Computed values

r2SCAN+rVV10 gives In31RuTe16S32 [Cm] an energy of formation of -0.6 eV/atom. r²SCAN gives Hf3Tc2Pt [P4/mmm] an energy of formation of -0.8 eV/atom. r²SCAN gives CsCuO [Cmcm] an energy of formation of -1.1 eV/atom. r2SCAN+rVV10 predicts that BaInSb [P3m1] has an energy of formation of -0.8 eV/atom.